Computed values

compound	space group	system	method	remark	change in rigid work of separation per Ca atom relative to the pure crystal [eV]	ideal cleavage strength (rigid separation, estimated at the opening where the r2SCAN stress peaks) [GPa]	relative change in maximum cleavage stress with respect to the pristine crystal, estimated at the separation where the r²SCAN traction peaks [%]
Cu	#225	cleavage fracture on a (111) plane decorated with Ca_Cu substitutional defects, 4.52 Ca atoms/nm² (1 per 4 primitive surface cells), charge-neutral supercell, cleaved between atomic layers 2.06 Å apart	r²SCAN+rVV10 on r²SCAN geometries	not checked against measurements	-0.93	18.6	-22.7